Computed values

## SiSO (I212121)
AM05 results
remark: doubtful: it includes the strain energy of another functional's geometry
energy of mixing ΔE_mix (reference states: SiS2 and SiO2, both in space group I-42d): 100.1 meV/atom

## Si2SO3 (C2)
RPA@r2SCAN results
energy of mixing ΔE_mix (reference states: SiS2 and SiO2, both in space group I-42d): 61.64 meV/atom